Calculated properties

Compound; Space group; Case; Functional; Remark; Result
the reaction H2O2* → 2 OH* on Ir(111) precovered with 7.8 Cl per nm²; -; 1.03 nm² cell; harmonic transition-state theory on RPBE//rev-vdW-DF2; "the layer rearranges into a higher form than its reference, and a lower one may exist; the saddle has no imaginary mode on a rigid slab; the search may have missed a lower arrangement of the layer; the saddle is mainly another motion than the bond's breaking"; log10 of the reverse rate constant in s⁻¹ at 300 °C, per site at unit coverages -4.6
polar Pca2_1 Hf0.5Zr0.5O2(001) slab between the Ta faces of two TaN(111) electrodes shorted together; -; 8 cation planes thick, ordered alloy, rock-salt TaN strained to fit the film, abrupt single-domain model, polarization counted from cubic fluorite, with 1/2 O removed and 1/2 F added for each outermost cation at its top interface, polarized away from the top interface, at the interface that the polarization points away from; r2SCAN+rVV10; not checked against measurements; furthest extent of the film's oxygen beyond its last cation layer towards the electrode 1.68 angstrom
a-In-Ga-O (cation ratio In:Ga = 1:2); -; "In atom (with a share of the trapped electrons; neighbours O at 2.19, 2.21, 2.26, 2.29 and 2.44 Å; nearest metal Ga at 2.58 Å; 2.74 Å from the defect) at interstitial H (charge -1; as a hydroxyl; nearest metals Ga at 2.4 Å, In at 2.7 Å, Ga at 2.8 Å, Ga at 3.1 Å and Ga at 3.2 Å)"; HSE06 on r2SCAN geometries; "such values missed their lab check, which had only other elements; a learned potential made the glass; metals trap two of the electrons, and in HSE06 such forms are almost never as stable as charge +1; includes a lasting rearrangement of the glass"; "¹¹⁵In C_Q -195 MHz; asymmetry parameter η of the electric field gradient tensor 0.76"
tetragonal rutile SnO2; -; Cr_{Sn}, neutral, 2 unpaired electrons, 1e20 defects/cm³, 300 K, relaxation-time approximation; PBEsol (partly with r2SCAN force constants) + T-matrix and Boltzmann transport; "the same calculation in r2SCAN missed its lab check; leaves out scattering by the defect's spin or reorientation; sensitive to a small gap between the defect's levels"; "frequency below which phonons contribute 50% of κL 2.7 THz; phonon MFP at 50% thermal conductivity accumulation 63 nm"
hexagonal La2O3; P-3m1; substitutional vanadium on the lanthanum site, net spin 3 μB at charge -1 and 4 μB at charge -2, in a metastable form at charge -1; DFT-r2SCAN; "it has rearranged away from the named sites; this method missed its lab check"; "(-1/-2) CTL above the VBM 3.91 eV; (-1/-2) CTL below the CBM 0.32 eV"
Si(100)-(2×1), with one H on each dimer atom; -; band of the antisymmetric C-H stretch of CH3 bonded to O (4 modes per cell) at the reacting site after the step Si-H* + SiPh(OMe)3 → Si-SiPh(OMe)2* + MeOH, 1.2 nm² cell; DFT-PBEsol; the product may have lower forms; intensity-weighted mean harmonic frequency 2987 cm^-1
hexagonal N1 Ta1; P-6m2; diffusion of interstitial chlorine, at rest Cl takes a site of N and pushes that atom out, at the highest saddle for diffusion along [001], Cl next to 3 N and 6 Ta; DFT-r2SCAN; -; "lower Cl vibrational frequency ħω normal to the jump path in a rigid host lattice 67 meV; higher Cl vibrational frequency ħω normal to the jump path in a rigid host lattice 68 meV"
reaction HCl* + O* → OH* + Cl* on Al-terminated θ-CuAl2(001) precovered with 13.7 O per nm²; -; 1.46 nm² cell; rev-vdW-DF2; "the layer has a lower arrangement that the search missed; the saddle has no imaginary mode on a rigid slab; the surface itself rearranges; the layer rearranges into a higher form than its reference, and a lower one may exist; may include a further rebuilding of the surface"; "length of the breaking Cl-H bond in the transition state 1.41 angstrom; H···O distance in the TS geometry (bond making) 1.60 angstrom; q_Bader(ads) at the TS -1.74 e"
the reaction SiH3Cl* → SiH3* + Cl* on Si-terminated IrSi(011) (axes b < a < c) precovered with 8.9 Cl per nm²; -; 1.57 nm² cell; harmonic transition-state theory on rev-vdW-DF2; "this method missed its lab check on clean surfaces' barriers; the layer rearranges into a higher form than its reference, and a lower one may exist"; "log10(kf/s⁻¹) at 200 °C -6.6; log10(kf/s⁻¹) at 300 °C -3.4; log10(kf/s⁻¹) at 400 °C -1.2; log10 of the reverse rate constant in s⁻¹ at 300 °C, per site at unit coverages -6.4; log10(reaction probability per collision from the gas) at 300 °C, site blocking by the layer ignored -16.9"
trigonal Al3 Ni2; P-3m1; Re_{Ni}; DFT-r2SCAN; -; "partial charge on rhenium from Bader analysis -4.57 e; Re site moment, m(Re) 0 μB; relaxation volume 9.7 Å³; minimum Re-Al distance 2.48 angstrom; minimum Re-Ni distance 2.74 angstrom"
ferroelectric LiNbO3; R3c; interstitial Zn; DFT-HSE06; "a lower state may be missing; the host's gap is unsure; the guest may have taken a host atom's site; this method missed its lab check"; (+2/+1) CTL below the CBM 0.57 eV
Tl-doped 3C-SiC (F-43m, 7.6×10²⁰ cm⁻³, 1.56% of C sites substituted); -; periodic array of neutral dopants, at the undoped r2SCAN lattice, no spin-orbit coupling; LAK on r2SCAN geometries; not checked against measurements; "calculated mean position of the lowest impurity band in the majority spin channel within the gap above E_VBM 1.33 eV; calculated lower band edge of the lowest impurity band in the majority-spin channel inside the gap, above the valence-band top 1.18 eV; calculated maximum energy of the lowest majority-spin defect band in the gap above the valence band edge 1.82 eV; occupancy f of the lowest majority-spin impurity band (IB) in the gap 100 %; Tl character of the lowest majority spin in-gap impurity band 32 %; thallium-neighbour weight of the lowest majority-spin impurity band in the gap 26 %"
hydroxylated monoclinic HfO2(-111), with 2.3 terminal OH and 2.3 bridging OH per nm²; -; band of the antisymmetric C-H stretch of CH3 bonded to Al and Hf (one mode per cell) at the reacting site after the step O-H* + AlMe3 → O-AlMe2* + CH4, 1.3 nm² cell; DFT-PBEsol; "such values missed their lab check in r2SCAN+rVV10; the product may have lower forms"; harmonic normal-mode frequency 3044 cm^-1
gas-phase reaction Ir(Me-amd)3 → Ir(Me-amd)2 + Me-amd; -; Me-amd: N,N'-dimethylacetamidinato; a collision-limit estimate on r2SCAN-D4//PBE0-D3(BJ); not checked against measurements; upper-bound log10 k(p→∞) at 400 °C, with k in s⁻¹ 1.1
a-Ga-Zn-O (cation ratio Ga:Zn = 5:1); -; "H atom (of a hydroxyl; nearest O at 0.970 and 2.35 Å; its O has Ga at 2.01 Å (which has 4 O), Ga at 2.01 Å (3 O)) at interstitial H (charge -1; as a hydroxyl; nearest metals Ga at 2.4 Å, Ga at 2.5 Å, Ga at 2.6 Å, Ga at 3.1 Å and Ga at 3.2 Å)"; HSE06 on r2SCAN geometries; "such values missed their lab check, which had only other elements; a learned potential made the glass; metals trap two of the electrons; includes a lasting rearrangement of the glass"; "nuclear quadrupole coupling constant C_Q of ²H 0.291 MHz; asymmetry parameter η of the electric field gradient tensor 0.04"
the gas-phase ion-pair formation e⁻ + SbCl2(OSiMe3) → SbCl2⁻ + OSiMe3⁺ (rearranged) + e⁻; -; -; r2SCAN-D4//ωB97X-D3(BJ); "not checked against measurements; a ground state's spin is unsure"; minimum energy thermochemically required for the reaction at 0 K 8.09 eV
wurtzite ZnO; P63mc; K on Zn's site, charge -1, no free-carrier scattering, 1e20 defects/cm³; r2SCAN + T-matrix and Boltzmann transport; "this method missed its lab check on dopants that give free carriers; the defect's scattering is probably a little low; the longest shear waves are probably too slow"; "mean phonon scattering rate at 0.5 THz due solely to defect-induced IFC changes 0.11 ns⁻¹; mean phonon scattering rate at 1 THz due solely to defect-induced IFC changes 1.8 ns⁻¹"
reaction MoCp(CO)2(NO)* → Mo(cyclo[CCHCHCHCH])(CO)2(NO)* + H* on Mo(321) precovered with 10.8 H per nm²; -; 1.67 nm² cell; optB88-vdW//rev-vdW-DF2; the same calculation in rev-vdW-DF2 missed its lab check on clean surfaces' barriers; "transition-state energy relative to the gas-phase reactant -2.66 eV; change in apparent activation energy relative to the clean surface, both measured from the gas phase 2.09 eV"
tetragonal Ba1 O3 Ti1; P4mm; tetragonal perovskite structure, in shear on (011) along [100], other stresses relaxed; DFT-r2SCAN; in r2SCAN the structure is unstable, or nearly so, even before it's strained; "ΔV/V0 at shear strain γ = 14% 4.2 %; ΔV/V0 at shear strain γ = 15.8% 5.7 %; ΔV/V0 at shear strain γ = 17.5% 7.5 %; ΔV/V0 at shear strain γ = 21% 11.8 %"
solid V(S2CNEt2)3; -; molecular crystal, space group P21/c, 4 formula units per primitive cell; PBE0-D4//rev-vdW-DF2; the same calculation in rev-vdW-DF2 missed its lab check on differences between like compounds; "magnitude of the static lattice energy (vibrations neglected) 181.7 kJ mol⁻¹; heat of sublimation at 298 K (approximated as static energy − 2RT) 176.8 kJ mol⁻¹; static sublimation energy (D4 dispersion term only) 185.5 kJ mol⁻¹"
amorphous Ga-Zn oxide (Ga:Zn = 1:1); -; "Ga atom (bonded to 4 O; 3.37 Å from the defect) at an O vacancy (charge +2; the missing O was bonded to 2 Ga and 1 Zn; nearest metals Ga at 2.0 Å, Ga at 2.1 Å, Zn at 2.5 Å, Ga at 3.3 Å and Ga at 3.4 Å)"; DFT-r2SCAN; "not checked against measurements; a learned potential made the glass; without the cell's charged background, about 0.2 eV higher per unit of positive charge; with the core hole its sign may differ"; "Ga 1s BE shift (initial state only) vs. mean Ga BE of the defect-free film 0.79 eV; initial-state Ga 1s core-level binding energy shift relative to the same atom in the defect-free structure 0.15 eV"
CH2CNH on the Al/Cu-terminated η2-CuAl(001) surface, with a the longest and b the shortest cell axis; -; -; detailed balance with unit sticking on r2SCAN+rVV10//rev-vdW-DF2; the same calculation in rev-vdW-DF2 missed its lab check on binding energies; "log10 of the thermal desorption rate constant k_des in s⁻¹ at 200 °C -11.5; log10 of the thermal desorption rate constant k_des in s⁻¹ at 300 °C -6.3; log10 of the thermal desorption rate constant k_des in s⁻¹ at 400 °C -2.6"
a-In-Ga-O (cation ratio In:Ga = 2:1); -; "O atom (bonded to 3 Ga; 2.70 Å from the defect) at an O vacancy holding one H (charge +1; as H on metal; the missing O was bonded to 2 In and 2 Ga; nearest metals Ga at 1.8 Å, Ga at 2.6 Å, In at 2.7 Å, Ga at 3.5 Å and Ga at 3.5 Å)"; LAK on r2SCAN geometries; "such values missed their lab check; a learned potential made the glass; includes a lasting rearrangement of the glass"; oxygen-17 quadrupolar coupling C_Q 4.78 MHz
a-In-Zn-O (cation ratio In:Zn = 1:3); -; "O atom (bonded to 1 In and 2 Zn; 1.99 Å from the defect) at interstitial H (charge -1; as a hydroxyl; nearest metals Zn at 2.4 Å, Zn at 2.9 Å, In at 2.9 Å, Zn at 2.9 Å and In at 3.0 Å)"; LAK on r2SCAN geometries; "such values missed their lab check; a learned potential made the glass; it may ionize in a larger cell; metals trap two of the electrons, and in HSE06 such forms are almost never as stable as charge +1; includes a lasting rearrangement of the glass"; oxygen-17 quadrupolar coupling C_Q 3.67 MHz